Zn2Mg2SeTe3 [R3m] by vdW-DF-cx -> calculated smallest direct gap 1.550 eV
Sr4B2O6BrCl [P3m1] by HLE16 -> hole mass (harmonic mean over directions) 1.859 m_e